We ran rev-vdW-DF2 on Ir2TeSeF2 (P3m1) (P3m1 chemical order, 25% hetero-pairs) and found that its cell volume per atom is 17.5 Å^3/atom. When C5H6N2O5 (P-1) (pressure: 4 GPa) is calculated with r2SCAN0, the calculated minimum direct energy gap is 4.584 eV. We ran MACE-MPA-0 (machine-learned potential) on ordered Mg0.25Cd0.25Hg0.5Se (Amm2) and found that its total-energy difference E − E(ordered I-42m) is 0.720 meV per atom. We ran HSE12s on LuNiGa5 (P4/mmm) (+3% biaxial strain in the (001) plane) and found that its cell volume per atom is 17.7 Å^3/atom. When CoNi3PbGe (P3m1) is calculated with MACE-MPA-0 (machine-learned potential), the single-crystal elastic constant C44 is 31.88 GPa, the ν_VRH is 0.377, the v_L (polycrystal) is 3.455 km/s, the polycrystalline shear wave velocity is 1.534 km/s and the Debye temperature derived from elastic moduli is 213.7 K. We ran PBEsol on Hf5ZrMnCd5 (Imm2) and found that its density of electronic states g(E) within roughly 0.4 eV on either side of the Fermi level is 0.619 states/eV per atom. When Cs4BiAsO5 (Cm) (in the Cs4BiSbO5 lattice) is calculated with HSE06+BSE, the lowest direct exciton binding energy is 1.072 eV, the E_opt (first bright exciton) is 2.509 eV and the strong-absorption onset (α = 10 μm⁻¹) is 2.430 eV. When RuS4 (C2/c) is calculated with LDA (remark: doubtful: it relaxed to a cell whose proportions differ from the given one's by over 8%), the cell volume per atom is 18.9 Å^3/atom. We ran PBEsol on RuBi2 (Pnnm) and found that its bulk modulus is 107 GPa. We ran r²SCAN on W2CrMn (Fm-3m) (in the V2CrMn lattice) and found that its single-crystal elastic constant C44 is 184.4 GPa, its largest on-site spin moment is 0.000 Bohr magnetons, its ν_VRH is 0.329, its v_L (polycrystal) is 6.696 km/s, its polycrystalline shear wave velocity is 3.381 km/s and its Debye temperature derived from elastic moduli is 494.6 K. When SrO2 (C2/c) (+1.5% shear strain between [010] and [001]) is calculated with PBEsol (remark: doubtful: the differences between the cells may be largely numerical noise or rounding), the hole effective mass (harmonic mean over directions) is 1.641 m₀. When Hf2NiCu3AlGa (P3m1) is calculated with r²SCAN, the cell volume per atom is 14.7 Å^3/atom.